{"compound": "YHfSb", "space_group": "No. 129", "system": "(001) facet, 8.1 Å slab", "method": "HSE06", "theoretical band gap Eg [eV]": 0.0}